Computed values

Formula	Space group	Case	Functional	Remark	Work function Φ [eV]
InAu2Mg3	No. 26	(110) facet, 4.0 Å thin film	TM	-	3.8
Zn4Au2Zr3	No. 12	(001) facet, 7.0 Å thin film	optB88-vdW	-	3.8
SnCuSb	No. 156	(11-20) facet, 10.1 Å thin film	PBEsol	-	4.4
Y2Sb	No. 139	(100) facet, 4.4 Å thin film	r²SCAN	-	3.3
NbZrHf2N4	No. 119	(100) facet, 11.2 Å thin film	HSEsol	-	2.3
Mg3Pd2Ag3	P-62m	(10-10) surface, 6.3 Å film	mBEEF	-	4.1
Zn3Ir2Ti3	No. 189	(10-10) facet, 18.1 Å thin film	PBEsol	-	4.2
NbIr	-	(101) film, about 9 Å thick, with Ta for the outermost Nb	PBEsol	-	4.8
Ga2Pd2LaBa	-	(11-20)-cut slab, ≈9-Å-thick layer	GAM	-	3.0
Fe2Zr2CSi2	C2/m	(100) surface, 11.9 Å film	r²SCAN	doubtful	4.1
SrFe2NAs	Cmcm	(100) surface, 7.7 Å film	r²SCAN	doubtful	3.5
Sc3RuGa2Al3	P-62m	(10-10) surface, 11.4 Å film	HSEsol	-	3.7
Fr3As	No. 194	(0001) facet, 22.7 Å thin film	PBEsol	doubtful	1.7
cerium mononitride	No. 225	(110) facet, 8.8 Å thin film	PBEsol	-	2.1
Zr4RuAlC2	P-6m2	(11-20) surface, 6.5 Å film	HSE06	-	3.0
Rh4CrTi5	No. 123	(110) facet, 8.4 Å thin film	r²SCAN	doubtful	4.3
HfSe	No. 109	(100) facet, 7.0 Å thin film	HSE06	doubtful	4.3
TaCrN	P31m	(10-10) surface, 4.4 Å film	HISS	doubtful: this k-mesh is coarse for a metal	3.7
V2NAs	P63/mmc	(11-20) surface, 7.6 Å film	r2SCAN+rVV10	-	4.7
CrCoP2	No. 26	(110) facet, 8.2 Å thin film	v2-sregTM	-	5.2
GaAuCa2	No. 123	(110) facet, 10.1 Å thin film	PBEsol	-	3.0
Hf6Si2P	No. 189	(10-10) facet, 12.4 Å thin film	SOGGA	-	3.9
CuPdSr2As4	-	(110)-cut slab, ca. 8 Å thick, in the ordered crystal's own setting, outermost Pd sites occupied by Co	r²SCAN	-	3.7
platinum monoboride	-	(100)-cut slab, ≈8-Å-thick layer	r²SCAN	-	5.1